Simulation summary

Crystal	Space group	Functional	Result
Y<sub>3</sub>Co<sub>4</sub>	Amm2, no. 38	DFT-PBE	V/N 18.5 Å^3/atom
Co<sub>2</sub>FeO<sub>4</sub>	Imma, no. 74	r2SCAN+U	E<sub>form</sub> -1.43 eV/atom